Computed values

According to r²SCAN+rVV10, Zr(NMe2)4 adsorbed on bare Mo(110) (molecular adsorption, coverage 0.89 nm⁻²) has a shortest bond from adsorbate N to surface Mo of 2.27 angstrom, a largest-magnitude change in Zr-N bond length on adsorption (signed) of 0.158 angstrom, a largest-magnitude change in C-N bond length on adsorption (signed) of 0.026 angstrom and a largest-magnitude change in C-H bond length on adsorption (signed) of 0.026 angstrom.